Calculated properties

BaVN2 (Cmce)
functional: r2SCAN
bulk modulus B0: 94 GPa

BaYMg17 (R3m)
functional: r2SCAN
bulk modulus B0: 37 GPa

NiRuGaAl (Pmmm)
functional: r2SCAN
bulk modulus B0: 204 GPa

CaMg4Ir (Pmma)
functional: r2SCAN
bulk modulus B0: 45 GPa

ZrRh6Al5 (Cmmm)
functional: r2SCAN
bulk modulus B0: 205 GPa

Hf2V3Ni (R-3m)
functional: r2SCAN
bulk modulus B0: 168 GPa

Sc2S (P4/nmm)
functional: r2SCAN
bulk modulus B0: 79 GPa

Sr8Pd2Pt (C2/m)
functional: r2SCAN
bulk modulus B0: 23 GPa

Ca2RhAg3 (R-3m)
functional: r2SCAN
bulk modulus B0: 79 GPa

Ca2Ga3Ge (Pmm2)
functional: r2SCAN
bulk modulus B0: 56 GPa

ZrIn2Ga (I4/mmm)
functional: r2SCAN
bulk modulus B0: 93 GPa

SrInF5 (C2/c)
functional: r2SCAN
bulk modulus B0: 66 GPa